First-principles data

- (11-20) Cs2CaTe2 surface in P-3m1: r2SCAN+rVV10 surface formation energy 0.13 J/m2
- (1 0 3) Ba2As surface in I4/mmm: r2SCAN+rVV10 (remark: perhaps lowered by a distortion) surface formation energy 0.55 J/m2
- (10-14) LiLa2VO6 surface in R-3: r2SCAN surface formation energy 0.93 J/m2
- (20-21) ScRhP surface in P-62m: r2SCAN surface formation energy 1.52 J/m2
- (0 1 0) ZnBe2O3 surface in Imm2: r2SCAN surface formation energy 1.18 J/m2
- (3 3 1) rock-salt LaO surface in Fm-3m: r2SCAN+rVV10 surface formation energy 1.42 J/m2
- (0001) W2CO2 surface in R-3m: r2SCAN surface formation energy 0.04 J/m2
- SrPdH in Cmcm, (010) surface: r2SCAN surface formation energy 0.49 J/m2